DFT results

CuPt-ordered GaP$_{0.5}$As$_{0.5}$ [#160], (11$\bar{2}$0)-oriented surface, film 8.0 angstroms in thickness / DFT (r2SCAN) / γ$_{surf}$: 0.78 J/m2
TiRu$_2$ [#141], (001)-oriented surface, film 17.6 angstroms in thickness / DFT (PBE) (remark: doubtful: it includes the strain energy of another functional's geometry) / γ$_{surf}$: 2.34 J/m2
GeSiO4 [P21/c], (010) surface, 8.6 Å film / vdW-DF-cx (remark: doubtful: it includes the strain energy of another functional's geometry) / γ$_{surf}$: 1.37 J/m2
WReCo$_2$P$_2$ [#31], (100)-oriented surface, film 3.8 angstroms in thickness / SevenNet-l3i5 (machine-learned potential) / γ$_{surf}$: 1.83 J/m2
LaTaO$_4$ [#12], (110)-oriented surface, film 7.7 angstroms in thickness / DFT (PBE) / γ$_{surf}$: 0.38 J/m2
Ta6C2N [P312], (11-20) surface, 5.4 Å film / PET-MAD-S 1.6 (machine-learned potential) / γ$_{surf}$: 3.66 J/m2
GaAl$_2$N$_3$ [#44], (010)-oriented surface, film 9.4 angstroms in thickness / MACE-MPA-0+D3(BJ) (machine-learned potential) / γ$_{surf}$: 2.59 J/m2
SiGe2N4 [P21/m], (010) surface, 7.6 Å film / PBEsol+D3 (remark: doubtful: it includes the strain energy of another functional's geometry) / γ$_{surf}$: 2.57 J/m2
BaCd2Sb2 [P-3m1], (10-11) surface, 7.5 Å film / PET-MAD-S 1.6 (machine-learned potential) / γ$_{surf}$: 0.34 J/m2
ordered Sc$_{0.6}$In$_{0.2}$Al$_{0.2}$N [#44], (010)-oriented surface, film 6.8 angstroms in thickness / PET-OMat-S (machine-learned potential) / γ$_{surf}$: 0.96 J/m2
Ta$_2$NbC$_3$ [#139], (110)-oriented surface, film 9.0 angstroms in thickness / PET-OMat-S (machine-learned potential) / γ$_{surf}$: 1.16 J/m2
HfZrO4 [I-4m2], (100) surface, 6.0 Å film / DFT (PBE) (remark: doubtful: it includes the strain energy of another functional's geometry) / γ$_{surf}$: 0.94 J/m2
zincblende ZnO, (110)-oriented surface, film 8.1 angstroms in thickness / MACE-MPA-0 (machine-learned potential) / γ$_{surf}$: 0.95 J/m2
In$_5$GaN$_6$ [#157], (10$\bar{1}$0)-oriented surface, film 15.6 angstroms in thickness / DFT (r2SCAN) / γ$_{surf}$: 1.56 J/m2
MoCrSi$_2$ [#4], (001)-oriented surface, film 9.4 angstroms in thickness / PET-OMat-S (machine-learned potential) / γ$_{surf}$: 2.14 J/m2
rhombohedral BiAlO3 [R3c], (11-20) surface, 5.4 Å film / DFT (r2SCAN) (remark: doubtful: it includes the strain energy of another functional's geometry) / γ$_{surf}$: 0.72 J/m2
InGa2Al2Sb5 [R3m], (11-20) surface, 4.4 Å film / DFT (r2SCAN) / γ$_{surf}$: 0.45 J/m2
YScO$_3$ [#11], (010)-oriented surface, film 5.6 angstroms in thickness / WC / γ$_{surf}$: 1.47 J/m2
NiPdGe$_2$ [#31], (100)-oriented surface, film 3.5 angstroms in thickness / optB86b-vdW (remark: doubtful: it includes the strain energy of another functional's geometry) / γ$_{surf}$: 1.27 J/m2
RhCo [#187], (11$\bar{2}$0)-oriented surface, film 8.0 angstroms in thickness / WC (remark: doubtful: it includes the strain energy of another functional's geometry) / γ$_{surf}$: 2.67 J/m2
PtNiGe$_2$ [#11], (010)-oriented surface, film 7.3 angstroms in thickness / SevenNet-l3i5 (machine-learned potential) / γ$_{surf}$: 0.97 J/m2
ZrO$_2$ [#137], (100)-oriented surface, film 3.6 angstroms in thickness / TPSS (remark: doubtful: it includes the strain energy of another functional's geometry) / γ$_{surf}$: 0.86 J/m2; vs experiment: ZrO2 (tetragonal, P42/nmc): mean surface energy 0.9 J/m² (nanostructure, surface enthalpy, nanocrystalline samples, area from XRD crystallite size, oxide melt solution calorimetry)
ordered VSe$_{0.5}$S$_{0.5}$ [#59], (100)-oriented surface, film 6.4 angstroms in thickness / SevenNet-0 (machine-learned potential) / γ$_{surf}$: 0.75 J/m2
CuO [#131], (101)-oriented surface, film 7.6 angstroms in thickness / BLYP+U (remark: doubtful: it includes the strain energy of another functional's geometry) / γ$_{surf}$: 0.41 J/m2
orthorhombic tridymite (SiO2) [C2221], (110) surface, 13.2 Å film / BLYP (remark: doubtful: it includes the strain energy of another functional's geometry) / γ$_{surf}$: 1.73 J/m2; vs experiment: SiO2 (phase not stated): mean surface energy 0.287 J/m²
hexagonal close-packed Al, (10$\bar{1}$1)-oriented surface, film 10.9 angstroms in thickness / DFT (PBEsol) / γ$_{surf}$: 1.01 J/m2; vs experiment: Al (Fm-3m): mean surface energy 0.98 J/m² (solid-vapor surface)
NiCuIn [#156], (11$\bar{2}$0)-oriented surface, film 6.5 angstroms in thickness / PET-OMat-S (machine-learned potential) / γ$_{surf}$: 1.04 J/m2
KBiS$_2$ [#123], (110)-oriented surface, film 14.8 angstroms in thickness / DFT (PBE) (remark: doubtful: it includes the strain energy of another functional's geometry) / γ$_{surf}$: -0.02 J/m2
Sr$_3$As$_4$ [#43], (010)-oriented surface, film 4.4 angstroms in thickness / DFT (PBEsol) / γ$_{surf}$: 0.55 J/m2
CrB-type NbB, (001)-oriented surface, film 4.7 angstroms in thickness / DFT (PBE) (remark: doubtful: it includes the strain energy of another functional's geometry) / γ$_{surf}$: 3.21 J/m2
α-Ti, (0001)-oriented surface, film 18.6 angstroms in thickness / PW91 (remark: doubtful: it includes the strain energy of another functional's geometry) / γ$_{surf}$: 1.94 J/m2; vs experiment: Ti (P63/mmc): mean surface energy 1.7 J/m²
CSi$_3$ [#160], (11$\bar{2}$0)-oriented surface, film 9.9 angstroms in thickness / DFT (PBEsol) / γ$_{surf}$: 0.97 J/m2